PbGe₃ (lead germanide) (R3m, #160); GGA-PBEsol; density of states within about 0.2 eV of the Fermi energy: 0.135 states/eV per atom; Hill shear modulus: 27.17 GPa; Hill-averaged Young's modulus: 69.27 GPa; elastic stiffness constant C11: 90.25 GPa; elastic stiffness constant C12: 32.78 GPa; elastic stiffness constant C13: 28.82 GPa
Ga₂InN₂Sb (Cm, #8); PET-OMat-S (machine-learned potential); minimum optical phonon frequency ω_min at the Γ point (imaginary modes negative): 78.17 cm⁻¹
Ca2Os2Ge2C (C2/m); HISS (remark: without LO-TO splitting); top zone-centre optical mode: 924 cm⁻¹
Al₂CO (P-4m2, #115), ε_biax = +4.5% in the (001) plane, all other strains zero; HSE06; calculated direct gap Eg,dir: 2.534 eV